DFT results

According to LDA, Fe substituting for Cu in Ba2CuZn [P63/mmc] (1 in 8) (remark: doubtful) has a spin polarization near the Fermi level of -12.97 % and a net magnetic moment of the simulation cell (spin only) of 2.328 Bohr magnetons.
According to PBEsol, mcbirneyite (copper(II) orthovanadate) (remark: doubtful: the cells may be in different spin or electronic states, so their differences needn't come from the stated change) has a spin polarization near the Fermi level of -37.27 %.
At the r²SCAN level, Fe incorporated on the Rh sublattice (Fe(Rh)) in HfRhCoIn [I-4m2, tetragonal] (sublattice concentration 1/8) (remark: doubtful: the cells may be in different spin or electronic states, so their differences needn't come from the stated change) shows a spin polarization near the Fermi level of -5.59 %, a net magnetic moment of the simulation cell (spin only) of 1.022 Bohr magnetons and a largest single-site spin moment (m_max) of 1.598 Bohr magnetons.
According to LDA, a sheet of Ti2ZrMoTe8 [P2/m] (1 layer) (remark: not the ground state; doubtful: the run may have ended in a false, metastable or unconverged electronic or spin state) has a spin polarization near the Fermi level of -0.33 % and a largest single-site spin moment (m_max) of 0.347 Bohr magnetons.
At the r²SCAN level, BaLaFeNbO6 [I-4, tetragonal] shows a spin polarization near the Fermi level of -99.75 %.
According to r²SCAN, Mo incorporated on the Ir sublattice (Mo(Ir)) in Sr5Ir3O12 [P-62m, hexagonal] (sublattice concentration 1/6) has a spin polarization near the Fermi level of -10.02 %, a net magnetic moment of the simulation cell (spin only) of 1.18 Bohr magnetons and a largest single-site spin moment (m_max) of 0.855 Bohr magnetons.
At the PBEsol level, a neutral Y vacancy (V(Y)) in Y2Co3Ge [R-3m, rhombohedral] (supercell of 24 atoms) shows a spin polarization near the Fermi level of -9.55 %, a net magnetic moment of the simulation cell (spin only) of 1.248 Bohr magnetons and a largest single-site spin moment (m_max) of 0.398 Bohr magnetons.
At the WC level, the (110) surface of CoPt3 [P4/mmm] (7.7 Å film) shows a spin polarization near the Fermi level of -29.12 % and a largest single-site spin moment (m_max) of 2.070 Bohr magnetons.
According to HISS, the (100) surface of BaCuCrAs2 [I-4m2] (6.1 Å film) (remark: doubtful: the cells may differ in a second way, such as a distortion that only some of them made, so their differences needn't come from the stated change) has a spin polarization near the Fermi level of 71.11 %.
According to r²SCAN+rVV10, Mn2Ga2Se5 [P-3m1, trigonal] (remark: not the ground state; doubtful) has a spin polarization near the Fermi level of 67.02 %.
At the PBEsol level, the (11-20) surface of wurtzite manganese telluride [P6_3mc, hexagonal] (8.9 Å thick film) (remark: not the ground state) shows a spin polarization near the Fermi level of -73.28 % and a largest single-site spin moment (m_max) of 4.330 Bohr magnetons.
At the r²SCAN+D3(BJ) level, a 2D sheet of VSnS2Se2 [Pm, monoclinic] (2-layer stack) (remark: doubtful) shows a spin polarization near the Fermi level of 65.27 %.
At the TASK level, Sm incorporated on the Ce sublattice (Sm(Ce)) in CeMnNi4 [F-43m, cubic] (sublattice concentration 1/4) (remark: doubtful: the run may have ended in a false, metastable or unconverged electronic or spin state) shows a spin polarization near the Fermi level of -18.30 % and a net magnetic moment of the simulation cell (spin only) of 26.33 Bohr magnetons.
At the PBEsol level, Co incorporated on the Pd sublattice (Co(Pd)) (next to 2 Au and 10 Pd) in Pd7Au [Fm-3m, cubic] (x_Co = 14.3%) (remark: doubtful) shows a spin polarization near the Fermi level of -43.49 % and a net magnetic moment of the simulation cell (spin only) of 4.079 Bohr magnetons.
According to PBEsol, the (010) surface of CrCo5 [Cm, monoclinic] (6.2 Å thick film) (remark: doubtful: the cells may be in different spin or electronic states, so their differences needn't come from the stated change) has a spin polarization near the Fermi level of -28.33 % and a largest single-site spin moment (m_max) of 1.766 Bohr magnetons.
At the r²SCAN+rVV10 level, a neutral Nb vacancy (V(Nb)) in Nb2IrCo3 [P6_3/mmc, hexagonal] (supercell of 36 atoms) shows a spin polarization near the Fermi level of -13.41 % and a largest single-site spin moment (m_max) of 1.627 Bohr magnetons.